DFT results

Q: What does DFT-r2SCAN give for interstitial N in Mo5Si3 [I4/mcm]?
A: The point-defect relaxation volume from a 192-site supercell calculation is 5.6 Å^3, the separation between the defect atom and its nearest Si neighbour is 1.83 Å and the net atomic charge of the N defect atom from Bader analysis is -2.13 e.